amorphous In-Ga-Zn oxide (In:Ga:Zn = 1:3:6), Ga atom (bonded to 4 O; 2.80 Å from the defect) at interstitial H (charge -1; as a hydroxyl; nearest metals Zn at 2.4 Å, Zn at 2.4 Å, Zn at 2.6 Å, Ga at 2.7 Å and Ga at 2.8 Å) by HSE06 on r2SCAN geometries (remark: such values missed their lab check; a learned potential made the glass; metals trap two of the electrons, and in HSE06 such forms are almost never as stable as charge +1; includes a lasting rearrangement of the glass) -> nuclear quadrupole coupling constant C_Q of ⁷¹Ga 17.5 MHz
Mg on In's site with added H near the interface of amorphous Al2O3 on bixbyite In2O3(001), 3.8 Å into the bixbyite In2O3 from interface 1 by r²SCAN (remark: one site in one model; one charge is only metastable; the passivant doesn't stay bonded at the defect; the same calculation in HSE06 missed its lab check) -> ε(+2/0) above E<sub>V</sub> of bixbyite In<sub>2</sub>O<sub>3</sub> -0.14 eV
wurtzite GaN with Sc on 25% of the cation sites, (0001) film at -3% biaxial strain, one quasi-random Ga36Sc12N48 cell by r²SCAN (remark: not checked against measurements) -> lattice parameter a 3.175 Å, cell parameter c 5.337 Å
NH<sub>2</sub>/NH-terminated β-Si<sub>3</sub>N<sub>4</sub>(0001) (6.0 NH<sub>2</sub> nm⁻², 6.0 NH nm⁻²), band of the rock of NH2 bonded to Si (mixed with the rock of CH3 bonded to Si; one mode per cell) at the reacting site after the step N-H* + SiMe3Cl → N-SiMe3* + HCl, lateral cell size 1.5 nm² by r2SCAN+rVV10 (remark: not checked against measurements; the product may have lower forms) -> integrated IR absorption intensity per cell, polarised along the surface normal 0.8 km/mol
gas-phase dissociative ionization e⁻ + Mo(C4H6) → Mo⁺ + 1,3-C4H6 + 2 e⁻, ligand: butadiene by B2GP-PLYP-D3(BJ)//ωB97X-D3(BJ) (remark: not checked against measurements; a ground state's spin is unsure) -> thermodynamic threshold (T = 0 K) 8.39 eV
reaction MoBr<sub>2</sub>* + H* → MoBr* + HBr* on the Mo(321) surface by RPBE//rev-vdW-DF2 (remark: the path may rise further; only an estimate, as no saddle converged) -> energy barrier measured from the isolated adsorbed reactants 3.11 eV
amorphous In-Ga-Zn oxide (In:Ga:Zn = 1:3:2), Ga atom (bonded to 4 O at 1.83 to 1.92 Å), defect-free, quenched sample 4 by r²SCAN (remark: such values missed their lab check; a learned potential made the glass) -> nuclear quadrupole coupling constant C_Q of ⁷¹Ga 21.8 MHz, η (EFG) 0.49
SiBr<sub>4</sub> adsorbate on NbSi<sub>2</sub>(10-12), Si-terminated by rev-vdW-DF2 -> d<sub>max</sub>(Br-Si) within the adsorbate 2.22 Å